Calculations on CH2OH(ads) on Ir(111) at a preadsorbed hfac coverage of 1.9 nm⁻² (1.61 nm² cell, hfac: hexafluoroacetylacetonate) with rev-vdW-DF2 yield a nearest-neighbour C_ads–Ir_surf distance of 2.09 Å, a nearest-neighbour O_ads–Ir_surf distance of 2.21 Å, a carbon–hydrogen bond length in the adsorbate of 1.09 Å, a carbon–oxygen bond length in the adsorbate of 1.47 Å and an oxygen–hydrogen bond length in the adsorbate of 1.00 Å.